{"formula": "Zr3CN2", "sg": "I4/mmm", "case": "Cl substituting for N, 1 in 10", "xc": "PBEsol", "length of lattice vector a [Å]": 3.279, "lattice constant c [Å]": 13.96, "mean distance between the dopant and its 6 nearest neighbours [Å]": 2.535, "lattice volume change on a per-atom basis [%]": 3.121}
{"formula": "MoSSe", "sg": "P-3m1", "xc": "PBE+D3(BJ)", "length of lattice vector a [Å]": 3.213, "lattice constant c [Å]": 12.42}
{"formula": "Hf3TiN2", "sg": "Cc", "xc": "PBE", "length of lattice vector a [Å]": 6.397, "lattice parameter b [Å]": 10.75, "lattice constant c [Å]": 6.070}
{"formula": "MgZn3O4", "sg": "P3m1", "case": "N at the O position (NO) (site 4 of 4), 6.25% N doping", "xc": "PBEsol", "length of lattice vector a [Å]": 3.236, "lattice constant c [Å]": 10.40, "mean distance between the dopant and its 4 nearest neighbours [Å]": 1.932, "lattice volume change on a per-atom basis [%]": -0.164}
{"formula": "NaTlO2", "sg": "R-3m", "case": "In at the Tl position (InTl), 1 in every 7 substituted", "xc": "PBEsol", "length of lattice vector a [Å]": 3.349, "lattice constant c [Å]": 16.49, "mean distance between the dopant and its 6 nearest neighbours [Å]": 2.216, "lattice volume change on a per-atom basis [%]": -1.169}
{"formula": "IrTe2", "sg": "C2/m", "case": "Al substituting for Ir, under +0.75% of biaxial strain in the (11-20) plane, 25% Al", "xc": "PBE+D3(BJ)", "length of lattice vector a [Å]": 6.874, "lattice parameter b [Å]": 3.975, "lattice constant c [Å]": 5.330, "mean distance between the dopant and its 6 nearest neighbours [Å]": 2.760, "lattice volume change on a per-atom basis [%]": 1.592}
{"formula": "Mg3Hg2ZnS6", "sg": "P3m1", "case": "Li at the Hg position (LiHg) (site 1 of 2), 1 in every 6 substituted", "xc": "PBE", "length of lattice vector a [Å]": 4.039, "lattice constant c [Å]": 19.88, "mean distance between the dopant and its 4 nearest neighbours [Å]": 2.424, "lattice volume change on a per-atom basis [%]": -1.767}
{"formula": "PdNi", "sg": "R-3m", "xc": "PBE", "length of lattice vector a [Å]": 2.700, "lattice constant c [Å]": 12.71, "theoretical density [g/cm^3]": 10.26, "⟨d_NN⟩ [Å]": 2.629, "closest atom–atom distance [Å]": 2.629}